Calculated properties

- SrTiSi2O7 [Cmcm]: DFT (r2SCAN) calculated band gap 4.25 eV
- Li2Ni3CuGe2 [R3m]: DFT (r2SCAN) shear modulus 63 GPa, Young's modulus 164 GPa
- ordered Hg₀.₈Cd₀.₂O [C2], start: r²SCAN: GW (G0W0 from r²SCAN) calculated band gap 2.25 eV
- NbLi₂CsSe₄ [P-42m]: hybrid DFT (HSE06) calculated least direct gap 3.07 eV, density 2.93 g/cm³, energy above competing phases 42 meV/atom
- AuRbF₂ [R-3m]: DFT (r2SCAN) calculated band gap 3.57 eV
- RbUO3Cl [P21/m]: DFT (r2SCAN) bulk modulus 27 GPa
- AlNa₃P₂ [Ibam]: DFT (r2SCAN) calculated least direct gap 2.17 eV
- FeSbO₄ [P-42₁m]: DFT (r2SCAN) net moment 0.00 μB/atom
- CoV₂O₅H [Cc]: DFT (r2SCAN) volume 9.4 Å³/atom
- CoLaSi [I4₁md]: DFT (PBE) bulk modulus 96 GPa
- GaFe₂Li [I4/mmm]: DFT (r2SCAN) net moment 1.25 μB/atom
- BaNaSb [P-62m]: vdW-DF3-opt2 density 4.52 g/cm³, energy above competing phases -86 meV/atom
- 3R-FeCuO₂: DFT (r2SCAN) spin polarisation of a current along its best direction 0.0 %, largest altermagnetic splitting 0.00 eV, mean altermagnetic splitting 0.000 eV
- PuHg2 [P6/mmm]: hybrid DFT (HSE06) density 14.48 g/cm³
- GaRh₂Li₇ [Imma]: DFT (PBE) density 3.70 g/cm³, energy above competing phases 19 meV/atom, cohesive energy 2.74 eV/atom, states at Fermi level 0.41 per eV per atom
- WNa₃Br₆ [R-3]: hybrid DFT (HSE06) calculated least direct gap 3.12 eV
- sulvanite-type TaCu₃Se₄ [P-43m]: r²SCAN+D4 energy of formation -0.57 eV/atom
- GaCuI₂Br₂ [C2]: hybrid DFT (HSE06) calculated band gap 3.11 eV
- Cd₂BaSb₂ [P-3m1], element: Ba: PBEsol, harmonic lowest optical phonon at Γ (negative if imaginary) by PBEsol 39 cm⁻¹, highest phonon at Γ without the LO shift by PBEsol 139 cm⁻¹, lowest phonon among the waves that double the cell (negative if imaginary) by PBEsol 14 cm⁻¹, most imaginary phonon (negative, or 0 if there is none) by PBEsol 0 cm⁻¹, top of the phonon spectrum by PBEsol 146 cm⁻¹, mean phonon frequency by PBEsol 92 cm⁻¹
- AlTiZr [P6₃/mmc]: DFT (r2SCAN) volume 18.5 Å³/atom
- VOF₂ [I4₁]: r²SCAN+U energy of formation -2.86 eV/atom
- BaNi2F6 [Fm-3m], transition: Néel: r²SCAN fit to orders, Monte Carlo Néel temperature by the fit to orders 315 K
- AgTl₂AsS₄ [I-42m]: hybrid DFT (HSE06) calculated band gap 1.63 eV
- CoFeMnB [F-43m]: DFT (r2SCAN) shear modulus 95 GPa, Young's modulus 251 GPa
- NbI₃ [Pmmn]: r²SCAN+D4 density 5.29 g/cm³, energy above competing phases 13 meV/atom, states at Fermi level 0.00 per eV per atom
- defect chalcopyrite CdAl2Te4 [I-4]: DFT (PBE) density 4.76 g/cm³, energy above competing phases -11 meV/atom, cohesive energy 2.94 eV/atom; vs expt.: density = 5.1 g/cm³ (defect chalcopyrite, structure assignment uncertain)
- LuCu5S4 [C2/m]: DFT (r2SCAN) energy of formation -0.71 eV/atom
- CoGeB₂O₆ [R-3]: PBE+U (remark: the magnetic order is undecided) net moment 0.00 μB/atom
- Os₃RuTi₂Ge₂ [Pn-3m]: DFT (r2SCAN) net moment 0.00 μB/atom
- KSiN₂H [Cmce]: r²SCAN+rVV10 density 2.64 g/cm³, energy above competing phases 30 meV/atom, cohesive energy 4.40 eV/atom
- Ga₂Rh₂Ge [P-4c2]: DFT (PBE) calculated band gap 0.00 eV
- BiPd [P6/mmm]: DFT (PBE) density 11.00 g/cm³, energy above competing phases 127 meV/atom, cohesive energy 3.30 eV/atom, states at Fermi level 0.58 per eV per atom; vs expt.: BiPd (sobolevskite, P63/mmc): density = 11.88 g/cm³ (X-ray density)